| crystal | space group | case | theory | remark | result |
|---|---|---|---|---|---|
| a shorted capacitor of wurtzite AlN (0001) between Hf(0001) electrodes | - | 8 cation planes thick, hcp Hf strained to fit the film, single domain | r2SCAN+rVV10 | not checked against measurements; an interface reacted | zero-field Pz of the mid-film structure (layered hexagonal reference) 136.4 μC/cm²; electric flux density at the center of the film 137.4 μC/cm²; relative change in out-of-plane lattice spacing from bulk to film center at the same in-plane lattice 0.1 % |
| a Ge dangling bond (backed by two Ge and one O) near the interface of Al2O3 on Ge(001) | - | 0.9 Å into the Ge from interface 1, the upper (001) face of Ge against Al2O3, total charge +1, reaction: Ge-H + H in a bond of the channel → bare Ge + H2 | HSE06 + transition-state theory with a kT/h prefactor | one path at one site in one model; the bonds that change differ from those named; not checked against measurements | log10 of the forward rate constant (s⁻¹) from the ZPE-corrected barrier at 125 °C 2.5; log10 of the forward rate constant (s⁻¹) from the ZPE-corrected barrier at 400 °C 7.0 |
| unsupported r-HfO₂(111) film (R3, 3 cation layers) | - | surfaces labeled by the direction of P in the as-cut film, nothing adsorbed, axes of the 5.1 × 5.1 × 5.1 Å cell | LDA on r2SCAN+rVV10 geometries | not checked against measurements; the film left that phase as it relaxed, and what it became depends on the search | slab energy in excess of the bulk crystal divided by the total area of both surfaces 1.255 J m⁻²; energy with respect to the bulk monoclinic (P21/c) phase 757.9 meV per cation; vacuum level difference between the polar faces (positive minus negative) 0.00 eV |
| a-Si₃N₄ with 4.3 NH₂/nm² and 4.3 NH/nm² | - | HfCl4 adsorbed on a full inhibitor layer of hexafluoroacetylacetone (enol) (bound by Hhfac + NH2* → C5HO2F6* + NH3; 1.7 per nm²), less one molecule per cell,, 1.16 nm² periodic slab model | ωB97M-V//r2SCAN+rVV10 | not checked against measurements; one patch of a glass that a learned potential made; the slab has a lower form | molecular E_ads, negative for exothermic adsorption -2.09 eV |
| surface reaction Si₂H₆(ads) → 2 SiH₃(ads) on Mo(110) with N(CH₃)₂ preadsorbed at a coverage of 4.5 nm⁻² | - | periodic surface cell of 1.12 square nanometres | r2SCAN+rVV10//rev-vdW-DF2 | not checked against measurements; it may split as it lands; the layer rearranges into a higher form than its reference, and a lower one may exist | ΔrE for separately adsorbed species -3.29 eV |
| SiH3CH3 adsorbed on Si-terminated IrSi(011) (axes b < a < c) | - | - | detailed balance with unit sticking on optB88-vdW//rev-vdW-DF2 | the same calculation in rev-vdW-DF2 missed its lab check on binding energies | log₁₀ of the desorption rate coefficient in s⁻¹ at 200 °C 11.3; log₁₀ of the desorption rate coefficient in s⁻¹ at 300 °C 11.9; log₁₀ of the desorption rate coefficient in s⁻¹ at 400 °C 12.3 |
| polar Pca2₁ Hf₀.₅Zr₀.₅O₂ containing Ca on 3.12% of cation sites together with compensating O-site vacancies on 1.56% of O sites | - | (111) film, -2% biaxial strain, Zr₁₆Hf₁₅CaO₆₃ SQS cell, homogeneous polarization switching via Pbcm with O crossing the cation planes | LDA | the same calculation in r2SCAN+rVV10 missed its lab check; real films switch at far lower fields | intrinsic coercive field for forward switching, from the steepest slope of the energy path 16.7 MV/cm; backward-switching intrinsic Ec, from the steepest gradient of the energy–polarization path 20.0 MV/cm |
| Ru | P6₃/mmc | under (112̄2)[112̄3̄] shear, all other stress components relaxed | r2SCAN | - | Ru–Ru distance for the most elongated Ru–Ru neighbor pair under 17.5% shear strain 3.005 Å; Ru–Ru distance for the most elongated Ru–Ru neighbor pair under 19.2% shear strain 3.044 Å; Ru–Ru distance for the most elongated Ru–Ru neighbor pair under 21% shear strain 3.087 Å |